First-principles data

first TS of the aqueous In(OH)2(H2O)-AsH2 + HF reaction (In-As bond breaking, cluster model of InAs), no further explicit waters, etchant at 1 mol/L, a path on which the metal first binds the new group; at this point: 2 H transfers by ωB97M-V/SMD//B3LYP-D4 → Wiberg bond order (WBO) of the indium–arsenic bond to the leaving group 0.76, IAO atomic charge at the In centre 1.45 e, leaving As atom charge (IAO) 0.16 e